Computed values

When MgB2C3 in C2/c is calculated with DFT-r2SCAN, the energy of formation is -0.12 eV per atom.

We ran r2SCAN+U on MoNi2O4 in Fd-3m and found that its volume is 10.9 Å³ per atom.

When Pd6SnGeSb in P-6 is calculated with DFT-r2SCAN, the energy of formation is -0.52 eV per atom.

We ran r2SCAN+rVV10 on Mn7Ge3 in Cmcm and found that its largest atomic moment is 3.75 μB, its magnetisation is 0.00 T, its size of the spin polarisation at Fermi level is 0.00 % and its lead of parallel spins over the best other order is -53.2 meV per magnetic atom.

We ran r2SCAN+U on Fe11O16 in P6_3mc and found that its volume is 10.8 Å³ per atom.

When TiAl6Ni6SrO18 in R-3 is calculated with DFT-HSE06, the net moment is 0.00 μB per atom.

We ran DFT-r2SCAN on AlTaCu2 in Cm and found that its volume is 13.7 Å³ per atom.

When In2CuGe2N5 in P2_1 is calculated with DFT-r2SCAN, the energy of formation is -0.06 eV per atom.

When Zr9CoPd8CuPb9 in I-4m2 (double counting: fixed, bands: r2scan, kelvin: 300) is calculated with r2SCAN+DMFT at 300 K with a fixed double counting, paramagnetic, the paramagnet's gap by DMFT is 0.0 eV, the paramagnet's largest lasting local moment along one axis by DMFT is 0.80 μB and the largest instantaneous local moment along one axis by DMFT is 1.45 μB.

When BeZnCu3O5 in Pmna is calculated with r2SCAN+U, the shear modulus is 40 GPa and the Young's modulus is 112 GPa.

We ran r2SCAN+U on V2Cu2O7 in Fdd2 and found that its net moment is 0.00 μB per atom.

We ran r2SCAN+U on Co5Cu2O8 in P-3m1 and found that its net moment is 0.33 μB per atom.